Calculated properties

harmonic transition-state theory on RPBE//rev-vdW-DF2 gives the elementary step SiHF3* + * → SiHF2* + F* on Ru(0001) (remark: the path may rise further; it probably has a faster way to split; only an estimate, as no saddle converged) a log10 of the backward rate constant in s⁻¹ (300 °C, per site at unit coverages) of -0.2 and a log10 of the reaction probability per collision from the gas (300 °C) of -15.1.